SeZn, Cl-vacancy pair (Cl_Se–V_Zn), charge -1, atom: Cl with 3 Zn at 2.47 to 2.48 Å, part of the defect
functional: PBEsol ΔSCF on r2SCAN geometries
remark: such values missed their lab check, which had only other elements
core-level Cl 2p binding-energy shift (relative to Cl on Se's site at charge +1): -0.72 eV

one Pd atom filling a single Si vacancy 0.4 Å beneath the Sc-terminated (010) facet of ScSi, in the c < a < b setting
functional: r2SCAN+rVV10 on rescaled rev-vdW-DF2 geometries
remark: the same calculation in rev-vdW-DF2 missed its lab check on pure metals; reference state: run without spin, though it may be magnetic
segregation energy (from the like site 5.4 Å deep, negative if this site is favored): -0.21 eV

F on O's site in amorphous InGaZnO4 of low density (5.53 g/cm³), at an O site originally bonded to Zn at 1.82 Å, Ga at 1.90 Å, In at 2.21 Å, In at 2.49 Å, Fermi level at the conduction band minimum, against ½F2 and ½O2
functional: HSE06 (relaxed in HSE06)
remark: a learned potential made the glass; not checked against measurements; one site in one model
formation energy (charge +1): -0.01 eV

Al on Si's site near the interface of Si3N4 on the polar faces of Al0.25Ga0.75N, 1.7 Å into the amorphous Si3N4 from interface 1, the metal face, (0001), of Al0.25Ga0.75N against Si3N4, at a site bonded to 4 N
functional: HSE06
remark: one site in one model; this method missed its lab check
isotropic N-14 hyperfine coupling of the atom with the most spin (charge state 0): 20.4 MHz

gaseous InCl3(PMe3), name: trichloro(trimethylphosphine)indium
functional: binary-encounter-Bethe (BEB) theory on G0W0 levels//ωB97X-D3(BJ)
remark: not checked against measurements
electron energy at the peak of the ionization cross section: 70 eV

GaP, Ir substitutional on Ga (Ir_Ga), N↑ − N↓ equivalent to 0 μB at q = 0 and 1 μB at q = -1, higher-lying local minimum at q = -1
functional: HSE06
remark: the spin is unsure; such barriers missed their lab check, and real ones can be far lower
Marcus capture barrier (electron capture at charge 0): 1.13 eV
Marcus capture barrier (hole capture at charge -1): 1.87 eV

monoclinic Ga2O3, interstitial C atom (C_i), charge +1, spin 1/2, about C1 symmetry, nucleus: Ga with 3 O at 1.82 to 1.86 Å and 1 C at 1.89 Å, 1.89 Å from the atom with the most spin
functional: DD-PBE0 on HSE06 geometries
remark: this charge is never the stable one
net spin on the atom (in its Voronoi cell): 0.019 electrons

4H-CSi (space group P63mc, no. 186), complex of a P substitutional on C and a vanadium substitutional on Si, 4H polytype, charge +1, spin 1/2, on the quasi-cubic site of C and the quasi-cubic site of Si, about Cs symmetry, nucleus: Si with 3 C at 1.86 to 1.87 Å and 1 P at 2.17 Å, 3.76 Å from the atom with the most spin, mean of 2 alike
functional: PBEsol on HSE06 geometries
net spin on the atom (in its Voronoi cell): 0.009 electrons

BH3* → BH2* + H* on Rh(111) with 2.5 Me-amd per nm², 1.57 nm² cell, Me-amd: N,N'-dimethylacetamidinate
functional: harmonic transition-state theory on r2SCAN+rVV10//rev-vdW-DF2
remark: the same calculation in rev-vdW-DF2 missed its lab check on clean surfaces' barriers; any barrier to entering the layer is left out; the slab's lower magnetic state isn't used
log10 of the reaction probability per collision from the gas (300 °C, if the layer doesn't block it): 0.0

zero-bias MIM junction of FE Hf0.5Zr0.5O2(001) (Pca2_1) with Mo(110) on both sides, 8 cation planes thick, ordered alloy, bcc Mo strained to fit the film, single domain, polarization counted from cubic fluorite, with Ge in place of all the outermost cations at its top interface, polarized toward the top interface
functional: r2SCAN+rVV10
remark: the same calculation in HSE06 missed its lab check; an interface reacted
electron barrier (interface that the polarization points away from): 1.52 eV
electron barrier (interface that the polarization points toward): 1.04 eV
hole barrier (interface that the polarization points away from): 3.05 eV
hole barrier (interface that the polarization points toward): 3.54 eV

gallium zinc oxide (amorphous, 1 Ga per 2 Zn), O atom (bonded to 1 Ga and 2 Zn at 1.83 to 1.96 Å), defect-free, melt-quenched sample 3
functional: LAK on r2SCAN geometries
remark: such values missed their lab check; a learned potential made the glass
quadrupole coupling C_Q of ¹⁷O: 4.09 MHz

Aurivillius-phase Bi2O9SrTa2 (space group Cmc21, no. 36), Sc substitutional on Ta (Sc_Ta)
functional: DD-RSH-CAM
remark: less sure for a partly filled d or f shell
transition level below conduction band (+2/+1): 3.33 eV
transition level below conduction band (+1/-2): 2.96 eV